SnCu$_4$Au$_4$ in I4/m
functional: PET-OMAD-S (machine-learned potential)
remark: doubtful: it relaxed to a cell whose proportions differ from the given one's by over 8%
elastic tensor component C$_{44}$: 26.04 GPa
VRH Poisson's ratio: 0.432
polycrystalline P-wave velocity: 3.296 km/s
polycrystalline shear wave velocity: 1.137 km/s
elastic Debye temperature θ$_D$: 155.1 K

Ba4Mg3Ag in P4/mmm
functional: GGA-PBEsol
remark: without LO-TO splitting
highest-frequency Γ mode without LO–TO splitting: 160 1/cm

chalcopyrite MgSiAs$_2$, bismuth on the magnesium site (BiMg), on 1 of 16 sublattice sites
functional: HSE06 hybrid DFT
remark: doubtful: it includes the strain energy of another functional's geometry
substitutional energy: 3.24 eV

scheelite-type ScVO4 in I41/a, Ru substituting for Sc, 1 in 10
functional: HSE06 hybrid DFT
remark: doubtful: it includes the strain energy of another functional's geometry
substitutional energy: 8.62 eV